ordered Ge0.25Si0.75O2 in C2, no. 5, neutral O interstitial, supercell size: 24 atoms, reference: pure elements by SevenNet-0 (machine-learned potential) => defect formation energy 2.01 eV